DFT results

Task: estimate the HISS result for LaHgGa (P6$_3$/mmc, No. 194) (lattice fixed to that of LaZnGa).
Answer: density of states within about 0.2 eV of the Fermi level 0.479 states/eV per atom

Task: estimate the HSE12 result for TiCu$_2$Al$_5$ (I4/mmm, No. 139).
Answer: density of states within about 0.2 eV of the Fermi level 0.246 states/eV per atom

Q: What does PBEsol give for SrCaIrPtSn$_4$ (Amm2, No. 38) (biaxially strained by -0.5% in the (001) plane)?
A: The density of states within about 0.2 eV of the Fermi level is 0.387 states/eV per atom, the energy relative to the unstrained cell is 0.597 meV/atom and the mean in-plane stress, positive in tension is -0.880 GPa.

Q: What does PBEsol give for Pt$_5$Ag$_3$ (Amm2, No. 38) ((001) in-plane biaxial strain of +1%, no out-of-plane cell relaxation)?
A: The density of states within about 0.2 eV of the Fermi level is 0.819 states/eV per atom, the energy relative to the unstrained cell is 4.670 meV/atom and the mean in-plane stress, positive in tension is 4.624 GPa.

Task: estimate the PBEsol result for LiIr$_2$AgO$_6$ (R3, No. 146) (under uniaxial strain of +1% in the [11-20] direction).
Answer: density of states within about 0.2 eV of the Fermi level 0.632 states/eV per atom, energy relative to the unstrained cell 0.494 meV/atom and uniaxial stress, positive in tension 1.521 GPa

Task: estimate the HSE06 result for HfTiNbSn (P4mm, No. 99).
Answer: density of states within about 0.2 eV of the Fermi level 0.453 states/eV per atom, mean Fermi velocity 5.083 10⁵ m/s, shear modulus (Hill average) 58.16 GPa, Young's modulus (Hill average) 152.1 GPa, elastic constant C11 180.5 GPa and elastic constant C12 119.7 GPa

Task: estimate the r2SCAN result for MoRh$_4$Cu (I422, No. 97).
Answer: density of states within about 0.2 eV of the Fermi level 1.097 states/eV per atom

Task: estimate the revTPSS result for Ta$_6$FeAl$_2$ (P-62m, No. 189).
Answer: density of states within about 0.2 eV of the Fermi level 0.647 states/eV per atom

Q: What does r2SCAN give for LaFe$_2$Ga (P6$_3$/mmc, No. 194) (remark: doubtful: two programs disagree under PBEsol)?
A: The density of states within about 0.2 eV of the Fermi level is 0.645 states/eV per atom, the spin polarisation near the Fermi level is 2.56 % and the largest spin moment on one atom is 2.583 μB.

Q: What does SOGGA give for Zr$_6$AlSnC$_2$ (Fm-3m, No. 225) (lattice fixed to that of Ti$_6$AlSnC$_2$)?
A: The density of states within about 0.2 eV of the Fermi level is 0.353 states/eV per atom.

Task: estimate the HISS result for GdPdGe (P-62m).
Answer: density of states within about 0.2 eV of the Fermi level 0.229 states/eV per atom, spin polarisation near the Fermi level 3.81 % and largest spin moment on one atom 7.108 μB

Q: What does optB88-vdW give for ordered AlTe$_{0.5}$S$_{0.5}$ (P4/mmm, No. 123)?
A: The density of states within about 0.2 eV of the Fermi level is 0.352 states/eV per atom and the mean Fermi velocity is 8.475 10⁵ m/s.

Task: estimate the r2SCAN result for CaNiSi$_2$ (P6$_3$/mmc, No. 194) (+2% uniaxial deformation along [0001], cell otherwise fixed).
Answer: density of states within about 0.2 eV of the Fermi level 0.293 states/eV per atom, energy relative to the unstrained cell 2.399 meV/atom and uniaxial stress, positive in tension 2.176 GPa

Q: What does SCAN give for Nb3In (Pm-3n) (+2% biaxial strain in the (001) plane)?
A: The density of states within about 0.2 eV of the Fermi level is 1.421 states/eV per atom.

Q: What does LDA give for Fe7Ni (Pmmm) (-2.25% biaxial strain in the (001) plane, other dimensions held)?
A: The density of states within about 0.2 eV of the Fermi level is 1.244 states/eV per atom, the spin polarisation near the Fermi level is -9.81 % and the largest spin moment on one atom is 2.535 μB.

Q: What does PBEsol give for UOs$_2$ (Fd-3m, No. 227)?
A: The density of states within about 0.2 eV of the Fermi level is 1.974 states/eV per atom, the spin polarisation near the Fermi level is 11.71 % and the largest spin moment on one atom is 1.130 μB.